First-principles data

* neutral complex [Si(C₂H₃O₂)₂(OH)₂] in water, tetrahedral, singlet, ligand bound by 2 carboxyl O; ligand, in any protonation state: acetate: ωB97M-V/SMD//B3LYP-D4 with no outer waters Wiberg index of the silicon–carboxyl oxygen bond 0.64, Si–hydroxido Wiberg BO 0.80